Al5As3Se3 (Pmm2, No. 25) was studied in DFT-HSE06, where its computed band-gap energy equals 2.07 eV.
the lutetium cobalt tantalum oxide Lu12CoTa3O28 (P1, No. 1) was studied in DFT-r2SCAN, where its computed band-gap energy equals 0.36 eV.
Ba3BiN (P63/mmc) was studied in DFT-HSE06, where its computed band-gap energy equals 1.41 eV.
ordered Mg0.75Hg0.25Te (I-42m, No. 121) was studied in DFT-HSE06, where its computed band-gap energy equals 2.30 eV.
CaB2C2 (I4/mcm) was studied in HSE06+D3, where its computed band-gap energy equals 0.95 eV.
the calcium gallium arsenide Ca3GaAs3 (Pnma, No. 62) was studied in DFT-HSE06, where its computed band-gap energy equals 1.03 eV.
Al7As8Ga8InP8 (P1, No. 1) was studied in r2SCANh, where its computed band-gap energy equals 2.05 eV.
chalcopyrite lithium indium diselenide was studied in evGW0, where its computed band-gap energy equals 3.26 eV. As measured, LiInSe2 (Pna21) has a band gap of 2.83 eV (298 K).